Calculated properties

hexagonal 2H-MoSe₂ (P63/mmc) with Mo sites 4.17% occupied by Re (6.7×10²⁰ dopants/cm³), bulk layered material, ordered neutral dopants, lattice constants fixed at pristine r2SCAN+rVV10 values, SOC neglected by LAK on r²SCAN+rVV10 geometries (remark: the same calculation in HSE06 missed its lab check) => calculated dopant-induced band-gap change ΔEg between host-derived band edges -0.004 eV
GaAlAs₂ (P-4m2) doped with beryllium to 6.8×10²⁰ cm⁻³ (6.25% of the gallium sites), ordered alloy, periodically repeated neutral dopants, lattice constants fixed at the undoped r2SCAN values, no SOC by r2SCAN meta-GGA (remark: the same calculation in HSE06 missed its lab check) => calculated dopant-induced band-gap change ΔEg between host-derived band edges 0.023 eV